Computed values

Compound; System; Method; Remark; Reacting Ru-O distance at the transition state [Å]; Reacting Ru-C distance at the transition state [Å]
a-TiO2 slab with 4.1 surface OH per nm²; "reaction [C5H7O2]* + Ru(tmm)(CO)3 → [C5H7O2]Ru(tmm)(CO)2* + CO (Ru(tmm)(CO)3 = tricarbonyl(trimethylenemethane)ruthenium) at a full inhibitor layer of acetylacetone (enol) (bound by Hacac + OH* → C5H7O2* + H2O; 2.0 per nm²), less one molecule per cell,, lateral cell area: 1.46 nm²"; r²SCAN+rVV10; "an unconfirmed saddle; one patch of a glass that a learned potential made"; 2.84; 2.82
model native oxide of W: a-WO3, 4.1 OH nm⁻²; "reaction Ru(tmm)(CO)3 → Ru(tmm)(CO)2* + CO (Ru(tmm)(CO)3 = tricarbonyl(trimethylenemethane)ruthenium) at a full inhibitor layer of butylphosphonic acid (bound by BuPO3H2 + OH* → PC4H10O3* + H2O; 1.4 per nm²), lateral cell area: 1.46 nm²"; r²SCAN+rVV10; "an unconfirmed saddle; one patch of a glass that a learned potential made"; 2.72; 2.80